Simulation summary

crystal  symmetry  functional  net magnetic moment μ [Bohr magnetons per atom]
AgNi2Y4  Cc  r2SCAN meta-GGA  0.00
Cu2La2O5  C2/m  r2SCAN meta-GGA  0.00
Ce3K3MgSe8  R-3m  r2SCAN+rVV10  0.07
Cl12Cs4CuSb2 layered double perovskite  -  r2SCAN+U+rVV10  0.00
AuPdV3  I4mm  r2SCAN meta-GGA  0.00
Tl3LaPu2S6  C2/m  r2SCAN+rVV10  0.00
In3Y8Zn  P6_3mc  r2SCAN meta-GGA  0.20
V4Mn3Rh  P4/mmm  r2SCAN meta-GGA  0.04